Q: What does HISS give for H-decorated N_Si near the (001) Si–HfO2 interface (distance from interface 2 8.2 Å, within Si, underside (001) face adjoining HfO2) (remark: one site in one model; not checked against measurements)?
A: The binding energy (positive if bound) relative to a free H atom (charge +1 before and after) is 2.41 eV.

Task: estimate the HISS result for substitutional P on the Si site with added H near the SiO2/4H-SiC{0001} interface (3.2 Å deep in 4H-SiC, interface 1, Si-face (0001) 4H-SiC/SiO2) (remark: one site in one model; the passivant doesn't stay bonded at the defect; not checked against measurements).
Answer: binding energy (positive if bound) relative to a free H atom (Fermi level at the VBM of 4H-SiC) 1.64 eV

Q: What does DFT-HSE06 give for C on O's site with added H near the interface of amorphous SiO2 on amorphous InGaZnO4 (1.7 Å into the amorphous InGaZnO4 from interface 1) (remark: one site in one model; includes a wider rearrangement of the stack; an unsure charge correction; not checked against measurements)?
A: The binding energy (positive if bound) relative to a free H atom (charge +5 before and after) is 4.25 eV.

Q: What does DFT-r2SCAN give for a V_O–H pair near the HfO2/GaN(0001) heterointerface (a-HfO2/GaN(0001) Ga-face, interface 1, 0.8 Å into the a-HfO2) (remark: one site in one model; includes a wider rearrangement of the stack; a lower structure may be missing; the passivant doesn't stay bonded at the defect; not checked against measurements)?
A: The binding energy (positive if bound) relative to a free H atom (charge +2 before and after) is 2.49 eV and the binding energy (positive if bound) relative to a free H atom (Fermi level at the VBM of GaN) is 3.89 eV.

Q: What does HISS give for a Ge vacancy with added H near the interface of pseudomorphic Si0.5Ge0.5 on Si(001) (at a depth of 3.5 Å in the Si0.5Ge0.5 from interface 1) (remark: one site in one model; not checked against measurements)?
A: The binding energy (positive if bound) relative to a free H atom (charge -1 before and after) is 2.97 eV, the binding energy (positive if bound) relative to a free H atom (charge -2 before and after) is 2.79 eV, the binding energy (positive if bound) relative to a free H atom (Fermi level at mid-gap of Si0.5Ge0.5) is 3.11 eV and the binding energy (positive if bound) relative to a free H atom (Fermi level at the CBM of Si0.5Ge0.5) is 2.79 eV.

Q: What does HISS give for near-interface S_Si–H complex in HfO2/SiO2/Si0.75Ge0.25(001) with Si0.75Ge0.25 strained to Si (2.5 Å below interface 1 on the Si0.75Ge0.25 side, top SiO2/Si0.75Ge0.25(001) interface) (remark: one site in one model; includes a wider rearrangement of the stack; not checked against measurements)?
A: The binding energy (positive if bound) relative to a free H atom (charge +1 before and after) is 2.88 eV, the binding energy (positive if bound) relative to a free H atom (Fermi level at the VBM of Si0.75Ge0.25) is 2.78 eV, the binding energy (positive if bound) relative to a free H atom (Fermi level at mid-gap of Si0.75Ge0.25) is 2.88 eV and the binding energy (positive if bound) relative to a free H atom (Fermi level at the CBM of Si0.75Ge0.25) is 2.85 eV.

Task: estimate the DFT-HSE06 result for N on O's site with added H near the interface of amorphous Al2O3 on amorphous InGaZn4O7 (6.4 Å into the amorphous InGaZn4O7 from interface 1) (remark: one site in one model; a nearby site is lower; a lower state of another sort isn't counted; includes a wider rearrangement of the stack; not checked against measurements).
Answer: binding energy (positive if bound) relative to a free H atom (charge +5 before and after) 3.62 eV and binding energy (positive if bound) relative to a free H atom (Fermi level at mid-gap of amorphous InGaZn4O7) 3.63 eV

Q: What does DFT-r2SCAN give for H-decorated O vacancy near the interface of amorphous La2O3 on amorphous SiO2 (0.3 Å into the a-SiO2 from interface 1) (remark: one site in one model; the passivant doesn't stay bonded at the defect; includes a wider rearrangement of the stack; an unsure charge correction; its depth differs with its charge; not checked against measurements)?
A: The binding energy (positive if bound) relative to a free H atom (Fermi level at the VBM of amorphous La2O3) is 3.79 eV.

Q: What does DFT-HSE06 give for H-decorated O vacancy near the interface of amorphous Al2O3 on amorphous InGa3Zn2O8 (5.2 Å into the a-Al2O3 from interface 1) (remark: one site in one model; a lower structure may be missing; the passivant doesn't stay bonded at the defect; its depth differs with its charge; not checked against measurements)?
A: The binding energy (positive if bound) relative to a free H atom (charge +2 before and after) is 1.40 eV.

Q: What does HISS give for an oxygen vacancy with H added, close to the interface between Al2O3 and As-terminated In0.5Ga0.5As(001) (in amorphous Al2O3, 1.8 Å from interface 1, where the upper (001) face of In0.5Ga0.5As, terminated by As, meets Al2O3) (remark: one site in one model; not checked against measurements)?
A: The binding energy (positive if bound) relative to a free H atom (charge 0 before and after) is 2.41 eV, the binding energy (positive if bound) relative to a free H atom (charge -1 before and after) is 3.33 eV, the binding energy (positive if bound) relative to a free H atom (Fermi level at the VBM of In0.5Ga0.5As) is 3.26 eV, the binding energy (positive if bound) relative to a free H atom (Fermi level at mid-gap of In0.5Ga0.5As) is 2.84 eV and the binding energy (positive if bound) relative to a free H atom (Fermi level at the CBM of In0.5Ga0.5As) is 2.71 eV.

Q: What does HISS give for a Si vacancy with added H near the interface of SiO2 on Si0.75Ge0.25(001) strained to Si (at a depth of 3.5 Å in the Si0.75Ge0.25 from interface 1) (remark: one site in one model; a nearby site is lower; a lower state of another sort isn't counted; includes a wider rearrangement of the stack; the defect moves or rebonds away from this site; not checked against measurements)?
A: The binding energy (positive if bound) relative to a free H atom (charge 0 before and after) is 3.84 eV, the binding energy (positive if bound) relative to a free H atom (charge -1 before and after) is 3.84 eV, the binding energy (positive if bound) relative to a free H atom (Fermi level at the VBM of Si0.75Ge0.25) is 3.84 eV and the binding energy (positive if bound) relative to a free H atom (Fermi level at mid-gap of Si0.75Ge0.25) is 3.84 eV.

Q: What does DFT-HSE06 give for the nitrogen dangling bond (two silicon neighbors) with added hydrogen close to the interface between Si3N4 and (001) silicon (distance from interface 1 into the Si: 0.6 Å) (remark: one site in one model; a lower structure may be missing; this method missed its lab check)?
A: The binding energy (positive if bound) relative to a free H atom (charge 0 before and after) is 4.09 eV, the binding energy (positive if bound) relative to a free H atom (Fermi level at the VBM of Si) is 4.09 eV, the binding energy (positive if bound) relative to a free H atom (Fermi level at mid-gap of Si) is 3.80 eV and the binding energy (positive if bound) relative to a free H atom (Fermi level at the CBM of Si) is 3.24 eV.